When vanadium on the zirconium site in baddeleyite (ZrO₂) (q = +2, S = 1/2, approximately C1 symmetry) is calculated with DD-PBE0 on HSE06 geometries (remark: a lower, rearranged state exists), the total spin population on the O atoms is 1.05 electrons, the total spin population on the V atoms is -0.02 electrons and the total spin population on the Zr atoms is -0.03 electrons.
When Zn on Y's site in cubic Y2O3 in Ia-3 (charge -2, spin 1/2, on the Y site with 6 O at a mean 2.28 Å, about C1 symmetry) is calculated with PBEsol on HSE06 geometries (remark: this charge is never the stable one), the total spin population on the O atoms is 0.41 electrons, the total spin population on the Y atoms is 0.28 electrons and the total spin population on the Zn atoms is 0.31 electrons.